Computed values

ordered HgSe0.5S0.25Te0.25 (space group #121) by Stillinger-Weber (force field) (remark: without LO-TO splitting) => highest Γ-point phonon frequency 329 cm-1
SnTiSe4 (space group #112), at 1.5 GPa by PET-OMat-S (machine-learned potential) => cell volume per atom 28.6 Å³/atom
FePt2Ni (space group #123) by r2SCAN => DOS within ~0.2 eV of E_F 0.596 states/eV per atom, average Fermi velocity 4.268 10⁵ m/s, spin polarization ratio near the Fermi energy -53.53 %, largest local spin magnetic moment μ_spin 3.416 μ_B
LaTi2FeO6 (space group #146) by vdW-DF-C09 => DOS within ~0.2 eV of E_F 0.606 states/eV per atom, spin polarization ratio near the Fermi energy -84.46 %, largest local spin magnetic moment μ_spin 3.402 μ_B